| Crystal | Symmetry | Theory | Lattice thermal conductivity at 300 K by Slack's formula [W/(m K)] |
|---|---|---|---|
| EuF2 | Pnma | Slack's formula on r2SCAN's elastic constants | 1.3 |
| Tl2HfO3 | P2_1/m, No. 11 | Slack's formula on r2SCAN's elastic constants | 0.7 |